Calculations on an ordered monolayer of the phosphonic acid C18H39O3P (R-PO(OH)2 → RPO3H* + ½ H2, R = octadecyl) on bare Cu(111) (5.21 molecules per nm², 2 per cell) with rev-vdW-DF2 yield a N_gauche in the tails of 0 per cell, an average number of bonds to the surface of 2.5 per molecule and an average O(molecule)–Cu(surface) bond distance of 2.08 angstrom.